We ran PET-OMAD-S (machine-learned potential) on CdHgSeTe in R3m (uniaxial strain ε = -1% along [0001]) and found that its V/N is 31 Å³ per atom.

We ran PBEsol on Ta₃V in P2/m (biaxial ε_∥ = +1.6%, (001) plane) and found that its calculated E_g is 0.0 eV.

When InBi in P4/nmm is calculated with LDA, the electronic density of states near the Fermi level (within about 0.2 eV) is 0.261 states/eV per atom.

When rock salt AgCl in Fm-3m is calculated with PW91+SOC, the calculated E_g is 0.8 eV. Measurements on AgCl (Fm-3m) find a band gap of 3.25 eV (0 K, indirect).